According to HSE06 on r2SCAN geometries, an In atom (bonded to 5 O; 3.79 Å from the defect) at interstitial H (charge -1; as H on metal; nearest metals Ga at 1.6 Å, In at 2.1 Å, Ga at 3.0 Å, Ga at 3.1 Å and Ga at 3.4 Å) in amorphous In-Ga-O with In:Ga = 2:1 (remark: such values missed their lab check, which had only other elements; a learned potential made the glass; usually not the lowest form at this charge; the sign means little, as η is near 1) has a quadrupole coupling C_Q of ¹¹⁵In of -347 MHz.
At the HSE06 on r2SCAN geometries level, an In atom (bonded to 5 O; 3.54 Å from the defect) at an O vacancy holding one H (charge -1; as H on metal; the missing O was bonded to 1 In and 2 Ga; nearest metals Ga at 1.7 Å, In at 2.0 Å, Ga at 3.0 Å, Ga at 3.5 Å and Ga at 3.5 Å) in amorphous In-Ga-O with In:Ga = 1:1 (remark: such values missed their lab check, which had only other elements; a learned potential made the glass; it may ionize in a larger cell; metals trap two of the electrons, and in HSE06 such forms are almost never as stable as charge +1; includes a lasting rearrangement of the glass) shows a quadrupole coupling C_Q of ¹¹⁵In of -219 MHz.